[vdW-DF3-opt2] In3Ga2P4Sb (R3m), (11-20) surface, 8.2 Å film: VBM depth below vacuum = 5.22 eV
[HSE06 hybrid DFT] (100) Ge3 Si1 Sn2 surface (I-4m2, No. 119), 6.3 Å film, hydrogen-capped: calculated Eg = 1.44 eV
[DFT (PBEsol)] (111) Br6 Po1 Rb2 surface (Fm-3m, No. 225), 6.2 Å film: calculated Eg = 2.63 eV
[PET-MAD-S 1.6 (machine-learned potential)] YScAs (P4/nmm): elastic stiffness constant C44 = 62.01 GPa, Hill-averaged Poisson ratio = 0.201, longitudinal sound speed in the polycrystalline material = 5.447 km s⁻¹, shear sound speed (polycrystalline) = 3.333 km s⁻¹, Debye temperature from elastic constants = 388.8 K
[DFT (PBEsol)] N4 Nb1 Ta1 Ti2 (I4/mmm, No. 139), C-for-N substitution (CN) (next to 1 Nb, 1 Ta and 4 Ti), 1 in 20: ΔE_sub = 1.34 eV
[DFT (PBEsol)] (100) Cu3 Hf1 Ti1 surface (P4/nmm, No. 129), 6.3 Å film: surface energy = 2.29 J m-2
[DFT-LDA] As2 Cu1 Se1 (P3m1, No. 156), two-dimensional crystal, 1 layer: ΔHf = 0.11 eV/atom
[HSE06 hybrid DFT] Al4As3Sb (Cm), Cd substituting for Al (site 3 of 6), 1 in 24: calculated largest energy gap near the Fermi level = 1.756 eV, calculated highest occupied to lowest unoccupied eigenvalue gap = 0.000 eV
[MACE-MPA-0 (machine-learned potential)] ordered AlP0.5As0.5 (P4/mmm, No. 123): elastic stiffness constant C44 = 40.60 GPa, Hill-averaged Poisson ratio = 0.291, longitudinal sound speed in the polycrystalline material = 6.452 km s⁻¹, shear sound speed (polycrystalline) = 3.502 km s⁻¹, Debye temperature from elastic constants = 450.4 K
[vdW-DF-cx] Sc6WSb2 (P31m), Zr substituting for Sc (11-fold site), 1 in 18 (remark: doubtful: it includes the strain energy of another functional's geometry): ΔE_sub = 0.33 eV
[HSE06 hybrid DFT] K8 Li3 Na1 P4 (Imm2, No. 44) (remark: doubtful: it includes the strain energy of another functional's geometry): mixing energy relative to K2NaP and K2LiP in the P63/mmc structure = 6.713 meV per atom
[optB88-vdW] Ba8 Bi5 Te1 (I-4, No. 82): DOS within ~0.4 eV of EF = 0.683 states/eV per atom
[SevenNet-l3i5 (machine-learned potential)] Au1 Sn3 Te4 (R3m, No. 160), neutral Te monovacancy (VTe) (site 3 of 4), 32-atom cell, from the pure elements: formation enthalpy = 1.03 eV
[r²SCAN+rVV10] C4 F4 N4 S1 Se3 Sn4 (Pm, No. 6): ρ_calc = 3.810 g/cc, nearest-neighbor distance averaged over all atoms = 1.708 Å, a = 7.682 Å, cell length b = 4.302 Å, c-axis lattice parameter = 12.18 Å, β (conventional cell) = 90.22 deg
[DFT (PBEsol)] (001) Au3 Pd4 Ti4 surface (I4/mmm, No. 139), 15.7 Å film: surface energy = 2.18 J m-2
[MS-B86bl] Au6 Ba1 Si8 (R-3, No. 148), Ga-for-Si substitution (GaSi) (6-fold site), 1 in 16: DOS within ~0.4 eV of EF = 0.359 states/eV per atom